DFT results

At the HSE level, the F–Al complex (F_O–Al_Hf) in m-hafnium oxide (charge state +1, total spin 1/2, O site with CN = 3 (avg. O–Hf 2.08 Å), point group ≈ C1) (remark: a lower, rearranged state exists) shows an integrated spin density summed over all Al sites of 0.00 electrons, an integrated spin density summed over all F sites of 0.00 electrons, an integrated spin density summed over all Hf sites of -0.03 electrons and an integrated spin density summed over all O sites of 1.03 electrons.
According to TASK, an O vacancy near the interface of amorphous ZrO2 on amorphous Al2O3 (0.3 Å into the amorphous Al2O3 from interface 2, at a site bonded to 1 Al + 2 Zr) (remark: one site in one model; a metastable level in HSE06; the same calculation in HSE06 missed its lab check) has a (+1/0) charge transition level above the VBM of amorphous ZrO2 of 3.21 eV.
At the r2SCAN + one-dimensional multiphonon theory with HSE06 coupling level, C at an interstitial site (C_i) in α-alumina (R-3c, no. 167) (total magnetization (μB): 1 for q = +3, 0 for q = +2) (remark: the same atoms are lower as another defect; the repulsion is overstated; such values missed their lab check badly, and real capture can be far faster) shows a hole capture cross section by direct multiphonon emission at 300 K for the defect in charge state +2 of 1.4e-20 cm².
At the r2SCAN+rVV10 level, one Kr atom in a-SiBCN (8 at.% H, Si28B24N54C8H10 supercell) (lowest-energy site in one cell, centered 2.99 Å from the nearest atom of the pristine glass, shortest contact Kr–H 2.99 Å) (remark: not checked against measurements; the glass is a bond-switching model) shows an E_sol (vs. free gas, < 0 if bound) of -0.32 eV and a zero-point correction to the dissolution energy of 0.01 eV.
At the ωB97M-V/SMD//B3LYP-D4 level, the fourth transition state in the aqueous cleavage of the Si-O bond of Si(OH)2F-OSiH3 (a cluster model of SiO2) by acid hydrolysis with H3O⁺ (6 further explicit waters, etchant at 1 mol/L, associative path; at this point: Si-O breaks) shows a Si-O Wiberg bond order (bond to the leaving group) of 0.21, an IAO charge on the central Si atom of 1.96 e and an IAO charge on the leaving O of -0.87 e.
According to rev-vdW-DF2, TiCpCl2 adsorbed on Al-terminated Al3Ti(110) has a shortest Ti-Ti bond length at the adsorbate/surface interface of 3.00 angstrom, a d_min(Ti–Al), adsorbate Ti to surface Al of 3.01 angstrom, a d_min(Cl–Al), adsorbate Cl to surface Al of 2.31 angstrom, a longest titanium-carbon bond length in the adsorbate of 2.42 angstrom, a d_max(C-C) within the adsorbate of 1.42 angstrom and an internal Ti-Cl bond length of the adsorbate of 2.52 angstrom.
According to HSE, O on N's site next to a vacancy of N in β-Si3N4 (P63/m) (in its lowest form at each charge) (remark: not checked against measurements) has a hydrostatic strain-induced shift in formation energy for charge state q = 0 at ΔV/V = -1.5% of -23 meV, a hydrostatic strain-induced shift in formation energy for charge state q = 0 at ΔV/V = +1.5% of 5 meV, an E_form(ε_biax = -2%) − E_form(ε_biax = 0), (001) plane, q = 0 of 50 meV, an E_form(ε_biax = +2%) − E_form(ε_biax = 0), (001) plane, q = 0 of -254 meV, an E_form(ε = -1%) − E_form(ε = 0), uniaxial σ ∥ [100], q = 0, lowest-energy orientation of -163 meV and an E_form(ε = +1%) − E_form(ε = 0), uniaxial σ ∥ [100], q = 0, lowest-energy orientation of -188 meV.
According to CCSD(T)//ωB97X-D3(BJ), the gas-phase dissociative electron attachment e⁻ + GeH(GeH3) → GeH + GeH3⁻ (remark: not checked against measurements) has a thermochemical onset at 0 K of 0.72 eV.
According to r2SCAN+rVV10//rev-vdW-DF2, N loss from adsorbed MoONCl3 to give MoOCl3* and N* on β-Mo2N(001) with Mo/N termination (remark: the same calculation in rev-vdW-DF2 missed its lab check; the saddle has no imaginary mode on a rigid slab; the program warned about an electronic state) has a transition-state energy relative to the adsorbed reactant of 1.69 eV.
At the r2SCAN+rVV10//rev-vdW-DF2 level, the reaction SiCl* + H* → HCl* + Si* on Si-terminated tetragonal MoSi2(112) (remark: the same calculation in rev-vdW-DF2 missed its lab check; the surface itself rearranges) shows an energy barrier measured from the isolated adsorbed reactants of 1.80 eV.
At the ωB97X-D3(BJ) level, gaseous Mo(allyl)3⁻ (singlet, anion of: tris(allyl)molybdenum) shows a minimum Mo–C distance between central atom and ligand of 2.144 angstrom, a center-to-ligand d_max(Mo–C) of 2.239 angstrom, a smallest allyl-Mo-allyl angle of 104 degrees and a largest allyl-Mo-allyl angle of 149 degrees.
At the r2SCAN+rVV10 level, polar o-Hf0.5Zr0.5O2 with 6.25% of the cations replaced by Sr and 3.12% of the O sites left vacant as compensation (Hf15Zr15Sr2O62 SQS (one configuration), (111) film, in-plane strain 0% biaxial, single domain, long axis labelled 1, polarization axis labelled 3 with its sense taken from the fluorite parent) (remark: not checked against measurements) shows an out-of-plane d33,f of a substrate-clamped film of -3.60 pm/V.
At the PBEsol on rescaled r2SCAN geometries level, cleavage on the (111) plane of Pt (Fm-3m) (cut between atomic planes 2.27 Å apart) (remark: not checked against measurements) shows an ideal work of separation to form two surfaces relaxed with (1×1) periodicity of 3.68 J/m2, an ideal work of separation W_sep to create two unrelaxed surfaces of 3.68 J/m2 and a critical stress σc for rigid cleavage, estimated at the r²SCAN peak-stress opening of 30.0 GPa.
According to LAK, V2La3N6 (I4/mmm, no. 139) (r2SCAN-relaxed structure) has an a-axis ρ₀λ figure of merit in the constant-mean-free-path approximation of 22.5 ×10⁻¹⁶ Ω m², a ρ₀λ product along c (constant mean free path approximation) of 281 ×10⁻¹⁶ Ω m² and a ρ×λ figure of merit (constant mean free path, from the isotropic average of the conductivity tensor) of 32.5 ×10⁻¹⁶ Ω m².
According to r2SCAN ΔSCF on r2SCAN+rVV10 geometries, an N atom (in C3H10N, which has no bond to the surface; bonded to 2 H and 2 C; donating 2 H bonds to O) of reacted HNEtMe (turned into C3H10N (with H from the slab, with no bond to the surface)) on α-quartz SiO2(0001) with a geminal silanol density of 9.7 nm⁻² (adsorption density 0.70 nm⁻²) (remark: its lab check passed, but had no case like this; other products may be lower) has a N 1s binding energy (referenced to the vacuum level of the adsorbate-free surface, calibrated to one measured line) of 406.67 eV.
At the DFT-LDA level, (La, Ga) co-substituted perovskite SrTiO3 (2 La on Sr sites and 2 Ga on Ti sites per 8 formula units) (one quasi-random cell, stress-free, space group Amm2, pseudocubic axes a ≤ b ≤ c) (remark: the same calculation in r2SCAN+rVV10 missed its lab check; functionals disagree on whether it's polar; the cell is polar, so this may be a frozen ferroelectric's response; omits the quantum motion that keeps real SrTiO3 non-polar) shows an ω_soft (E ∥ a) of 78 cm-1, a soft-mode frequency ωs in the b direction of 93 cm-1, a wavenumber of the soft transverse optical phonon polarised along c of 93 cm-1, a fraction of the a-axis ionic permittivity due to the soft mode of 0.78, a ratio of the soft-mode dielectric strength to the ionic permittivity along b of 0.32 and a proportion of the ionic dielectric response along c arising from the soft phonon of 0.32.
At the GGA-PBEsol level, CaCuP (P63/mmc) (r2SCAN structure) (remark: it has a gap, or nearly one, in some functional, so may be no metal) shows a specific Sharvin conductance, (0001) plane of 0.0409 ×10¹⁵ S/m², a specific Sharvin conductance, (10-10) plane of 0.0608 ×10¹⁵ S/m², a specific Sharvin conductance, (11-20) plane of 0.0608 ×10¹⁵ S/m² and a specific Sharvin conductance, (10-11) plane of 0.0583 ×10¹⁵ S/m².
At the HSE06-D3(BJ)//r2SCAN+rVV10 level, the reaction BH2* → BH* + H* (decomposition of an adsorbed fragment; the group's H moves to a surface Si atom that is three or more bonds from its site, and its B atom bonds to a surface Si atom that is two bonds from its site) at the two atoms of one dimer (Si-BH2 and Si-H) on otherwise clean Si(001)-2×1, with one P atom in the nearest like top site that isn't bonded to the site (2.36 nm² cell) (remark: r2SCAN+rVV10 missed its lab check on barriers; a bare dimer is flat rather than buckled in some state; its electronic state is in doubt; the surface rearranged as it relaxed) shows an energy barrier of 1.90 eV and an activation energy of the reverse reaction of 2.31 eV.
According to r²SCAN, an O atom (bonded to 2 Ga and 2 Zn; 2.98 Å from the defect) at an O vacancy holding one H (charge -1; as H on metal; the missing O was bonded to 2 Ga and 1 Zn; nearest metals Ga at 1.3 Å, Ga at 2.0 Å, Zn at 2.1 Å, Ga at 3.1 Å and Ga at 3.3 Å) in amorphous GaZnO_x (Ga/Zn = 2/1) (remark: not checked against measurements; a learned potential made the glass; metals trap two of the electrons, and in HSE06 such forms are almost never as stable as charge +1; without the cell's charged background, about 0.2 eV higher per unit of positive charge; with the core hole its sign may differ) has an initial-state oxygen 1s core-electron binding energy minus its mean value in the film without defects of 0.55 eV and an initial-state O 1s core-level binding energy shift relative to the same atom in the defect-free structure of -0.08 eV.
According to LAK on r2SCAN geometries, an O atom (bonded to 3 Ga; 2.65 Å from the defect) at an O vacancy holding one H (charge -1; as H on metal; the missing O was bonded to 3 Ga; nearest metals Ga at 1.5 Å, Ga at 1.7 Å, Ga at 2.2 Å, Ga at 2.9 Å and Ga at 3.4 Å) in am-Ga2O3 (remark: such values missed their lab check; a learned potential made the glass; metals trap two of the electrons, and in HSE06 such forms are almost never as stable as charge +1; includes a lasting rearrangement of the glass) has a ¹⁷O QCC (C_Q) of 4.55 MHz.
According to GGA-PBEsol, Ca-doped rutile TiO2 with 1 Ca replacing Ti and 1 O vacancy per 12 formula units (minimum-energy configuration among those tried, relaxed to σ = 0, SG P1, ideal rutile axes a ≤ b, one domain, 0 K, constant strain) (remark: the same calculation in r2SCAN+rVV10 missed its lab check; the rutile cell is partly reconstructed; the rutile cell can't hold a distortion that may lower it; functionals disagree on whether it's polar; seems to include a switch that may be irreversible; the cell is polar, so this may be a frozen ferroelectric's response; undoped rutile TiO2 comes out much too soft) has a relative permittivity εr in the c direction from the D–E chord between ±1 MV/cm of 235, a polarization change ΔP from 0 to 1 MV/cm along the stiffer of the ±c directions of 10.78 μC/cm², a dielectric energy density at 1 MV/cm along the stiffer of the ±c directions of 4.70 J/cm³, a polarization change ΔP from 0 to 1 MV/cm along the softer of the ±c directions of 30.58 μC/cm² and a U_stored (E = 1 MV/cm, E ∥ c, softer polarity) of 12.69 J/cm³.
According to r²SCAN, an In atom (neighbours O at 2.08, 2.17, 2.24, 2.30 and 2.62 Å; H at 1.81 Å; nearest metal In at 3.21 Å; 1.81 Å from the defect) at an O vacancy holding one H (charge +1; as H on metal; the missing O was bonded to 4 In; nearest metals In at 2.0 Å, In at 2.5 Å, In at 2.6 Å, In at 3.0 Å and In at 3.7 Å) in am-In2O3 (remark: such values missed their lab check, which had only other elements; a learned potential made the glass) has a C_Q (e²qQ/h) of ¹¹⁵In of 271 MHz and a ηQ of 0.67.
At the r2SCAN+rVV10//rev-vdW-DF2 level, an adlayer of atomic F on Si-terminated CoSi2(111) (1.12 nm² cell) (remark: not checked against measurements) shows an E_form per adsorbate (mean, 0.9 nm⁻², F2(g) reference) of -4.02 eV.
At the r2SCAN+rVV10 with PBEsol's Born charges and ε∞ level, a (110)-stacked superlattice of MgO and BeO, both in the sodium chloride structure (2 and 2 cation planes in turn, stress-free, space group P1, pseudocubic axes a ≤ b, single domain at 0 K and fixed strain) (remark: not checked against measurements; the rock-salt cell is probably only metastable; r2SCAN+rVV10 misses the rise in permittivity seen in real (Be,Mg)O films) shows a lowest principal static k-value of 7.38, a middle eigenvalue of the static dielectric tensor of 8.72 and a static dielectric constant εs (largest principal component) of 10.4.
According to PBEsol + dilute-defect thermodynamics with r2SCAN vibrations, an Al self-interstitial (Al_i) in Al3Ru2 (I4/mmm, no. 139) (near-⟨010⟩ Al-Al split interstitial on the Al site) (remark: not checked against measurements; uses lower magnetic states in which it wasn't relaxed) has a lg cd at thermal equilibrium, 400 °C, stoichiometric material, cd per lattice site of -36.0, a log10 of the equilibrium defect site fraction (per lattice site) at 400 °C, 0.2 at.% Al excess of -31.5 and a log10 of the equilibrium defect site fraction (per lattice site) at 400 °C, 0.2 at.% Ru excess of -40.6.
According to transition-state theory on r2SCAN+rVV10 (no better than guessing on published processes), the initial uptake of (cyclopentadienyl)tris(dimethylamido)hafnium after the inhibitor 1,3-dimethylimidazol-2-ylidene (100 Pa; a full layer wherever it stays) on clean tungsten (110) versus OH-terminated amorphous SiO2 (4.1 OH/nm²) (precursor partial pressure 10 Pa) (remark: this method missed its lab check on sticking probabilities; first steps on ideal surfaces, not a film's selectivity; one patch of a glass that a learned potential made; the slab has a lower form; this approach missed its lab check on selectivity; uptake on SiO2 may be too high; uptake on W(110) is rough) has a lg of the substrate-to-substrate uptake rate ratio, W(110) divided by SiO2, T = 150 °C of -22.4, a lg of the substrate-to-substrate uptake rate ratio, W(110) divided by SiO2, T = 250 °C of -20.3 and a lg of the substrate-to-substrate uptake rate ratio, W(110) divided by SiO2, T = 350 °C of -18.7.
At the rev-vdW-DF2 level, CH3OH* → CH3O* + H* on EtCp-precovered Ru(0001) (1.3 EtCp/nm²) (periodic surface cell of 1.59 square nanometres) (remark: this method missed its lab check on clean surfaces' barriers; any barrier to entering the layer is left out) shows a TS energy vs. gas-phase reactant of -0.11 eV.
At the LAK on r2SCAN geometries level, an O atom (bonded to 2 Ga and 2 Zn; 2.61 Å from the defect) at interstitial H (charge +1; as a hydroxyl; nearest metals Ga at 2.3 Å, In at 2.5 Å, Ga at 2.5 Å, Zn at 2.6 Å and Ga at 2.7 Å) in amorphous InGaZnO4 quenched at 270 K/ps (remark: such values missed their lab check; a learned potential made the glass) shows a ¹⁷O QCC (C_Q) of -2.25 MHz.
At the HSE06 + Boltzmann transport with a constant relaxation time level, C14 Laves phase Na2K (r2SCAN-relaxed structure) (remark: the same calculation in r2SCAN missed its lab check on Hall coefficients for a constant mean free path; a lower, magnetic state may exist) shows a low-field ordinary Hall constant at 295 K for a field applied along the a direction (positive if hole-like) of -3.67 ×10⁻¹⁰ m³/C, an initial slope dρ_H/dB of the ordinary Hall resistivity at 295 K for B ∥ c (negative if electron-like) of -2.57 ×10⁻¹⁰ m³/C and a 295 K ordinary Hall coeff. (low field, avg. over directions, − for electrons, + for holes) of -3.31 ×10⁻¹⁰ m³/C.
According to rev-vdW-DF2, the reaction Ru(CH3C(O)CC(CH3)O)(acac)2* → Ru(acac)2* + CH3C(O)CC(CH3)O* on Ru/Si-terminated CsCl-type RuSi(110) (acac: acetylacetonate) (remark: this method missed its lab check) has a transition-state energy relative to the adsorbed reactant of 0.47 eV.
At the GGA-PBEsol level, a superlattice built from repeated rutile TiO2/GeO2 (110) bilayers (3 and 1 cation planes in turn, stress-free, space group Pmmm, the ideal rutile cell's axes a ≤ b, single domain at 0 K and fixed strain) (remark: the same calculation in r2SCAN+rVV10 missed its lab check; undoped rutile TiO2 comes out much too soft) shows an εr (E ⊥ layers, between ±1 MV/cm) of 56.3, an out-of-plane ΔP at E = 1 MV/cm of 4.90 μC/cm² and a stored energy density ∫E dP from 0 to 1 MV/cm normal to the layers of 2.45 J/cm³.
At the HSE level, the N–Al complex (N_i–Al_Ga) in gallium nitride (GaN) (charge +2, spin 1/2, about C1 symmetry, nucleus: Al with 4 N at 1.84 to 1.91 Å, part of the defect, 1.91 Å from the atom with the most spin) (remark: the isotropic part lacks core polarization) shows a smallest-magnitude principal component of A(²⁷Al) of 2.86 MHz, an intermediate-magnitude principal value of the ²⁷Al hyperfine tensor of 3.17 MHz and a largest-magnitude principal component of A(²⁷Al) of 12.5 MHz.